{"compound": "aluminum nitride", "system": "defect pair of a germanium-on-aluminum substitution and a magnesium-on-aluminum substitution (GeAl–MgAl), charge -1, spin 1/2, about C1 symmetry, nucleus: Al with 4 N at 1.86 to 1.91 Å, 3.15 Å from the atom with the most spin", "method": "DD-PBE0 on HSE06 geometries", "remark": "this charge is never the stable one", "²⁷Al quadrupolar coupling constant [MHz]": 2.39, "∫(ρ↑ − ρ↓) dV over the atom's Voronoi cell [electrons]": 0.009}